{"formula": "clean MgO(100)", "case": "surface Mg atom (bonded to 5 O, and to F of the adsorbate; 0.1 Å above the adsorbate-free surface's top heavy atom) beside reacted NF3 (split into FN (on Mg and O) and 2 × F (on Mg)), at a coverage of 0.71/nm²", "xc": "r2SCAN ΔSCF on r2SCAN+rVV10 geometries", "remark": "its lab check passed, but had no case like this; other products may be lower", "core-level Mg 2p3/2 binding-energy shift (relative to the substrate's own line) [eV]": 0.99, "initial-state part of the Mg 2p3/2 shift (relative to the substrate's own line) [eV]": 0.70, "final-state (screening) part of the Mg 2p3/2 shift (relative to the substrate's own line) [eV]": 0.29}